DFT results

m-HfO2, Hf-site Tc, charge -2, spin 1/2, about C1 symmetry, nucleus: O with 3 Hf at 2.08 to 2.23 Å and 1 Tc at 2.27 Å, 2.27 Å from the atom with the most spin by r2SCAN on HSE06 geometries -> quadrupole coupling eQVzz/h of ¹⁷O -1.53 MHz, net spin on the atom (in its Voronoi cell) 0.013 electrons